DFT results

According to r2SCAN meta-GGA, Ca2LaIn3 [Cmmm] has a shear modulus of 23.4 GPa, a Young's modulus of 59.4 GPa, a Poisson ratio of 0.27, a density of 5.33 g/cm³, a hydrostatic bulk modulus of 42.3 GPa and a universal anisotropy index of 2.3. According to r2SCAN meta-GGA, W$_2$InKO$_8$ [P$\bar{3}$m1] has a shear modulus of 18.3 GPa, a Young's modulus of 47.1 GPa, a Poisson ratio of 0.29, a density of 5.05 g/cm³, a hydrostatic bulk modulus of 32.0 GPa and a universal anisotropy index of 1.1. At the r²SCAN+rVV10 level, Ag3TaTe4 [P-43m] shows a shear modulus of 10.5 GPa, a Young's modulus of 27.3 GPa, a Poisson ratio of 0.30, a density of 6.57 g/cm³, a hydrostatic bulk modulus of 22.4 GPa and a universal anisotropy index of 0.39. According to r2SCAN meta-GGA, Sc$_3$GeSe$_2$ [Immm] has a shear modulus of 57.1 GPa, a Young's modulus of 140 GPa, a Poisson ratio of 0.22, a density of 4.90 g/cm³, a hydrostatic bulk modulus of 83.6 GPa and a universal anisotropy index of 0.41.